Simulation summary

1. AlZn$_{3}$Y$_{2}$ (Cm): r²SCAN electronic density of states at the Fermi level N(E$_{F}$) 0.46 per eV per atom
2. In$_{4}$Co$_{2}$Hf$_{5}$ (Pbam): r²SCAN electronic density of states at the Fermi level N(E$_{F}$) 0.21 per eV per atom
3. MnNi3Zn2 (P4/mmm): r²SCAN electronic density of states at the Fermi level N(E$_{F}$) 0.36 per eV per atom
4. CaBe2Ge2-type UCo2P2: r²SCAN electronic density of states at the Fermi level N(E$_{F}$) 0.43 per eV per atom
5. PdSc$_{3}$ (Immm): r²SCAN electronic density of states at the Fermi level N(E$_{F}$) 1.09 per eV per atom
6. Ga$_{4}$Pd$_{6}$La (P-6m2): r²SCAN electronic density of states at the Fermi level N(E$_{F}$) 0.45 per eV per atom
7. Ga$_{4}$Cu (Cmmm): r²SCAN electronic density of states at the Fermi level N(E$_{F}$) 0.33 per eV per atom
8. Pd$_{4}$SrBa$_{5}$ (C2/m): r²SCAN electronic density of states at the Fermi level N(E$_{F}$) 0.46 per eV per atom
9. PdTi$_{3}$C (C2/m): r²SCAN electronic density of states at the Fermi level N(E$_{F}$) 0.75 per eV per atom
10. CaAgAu2Zn2 (P-3m1): r²SCAN electronic density of states at the Fermi level N(E$_{F}$) 0.33 per eV per atom
11. Ba7La (Fm-3m): r²SCAN electronic density of states at the Fermi level N(E$_{F}$) 0.97 per eV per atom
12. La$_{4}$CAs (C2/c): r²SCAN electronic density of states at the Fermi level N(E$_{F}$) 0.74 per eV per atom
13. PaAcNa$_{2}$Se$_{4}$ (P2/m): r2SCAN+rVV10 electronic density of states at the Fermi level N(E$_{F}$) 0.28 per eV per atom
14. CaRuPd2Ga4 (R-3m): r²SCAN electronic density of states at the Fermi level N(E$_{F}$) 0.31 per eV per atom
15. ZnAuAgBa$_{2}$ (P2$_{1}$/m): r²SCAN electronic density of states at the Fermi level N(E$_{F}$) 0.56 per eV per atom
16. Cu$_{4}$Ni$_{15}$Ge (P4/mmm): r²SCAN electronic density of states at the Fermi level N(E$_{F}$) 0.74 per eV per atom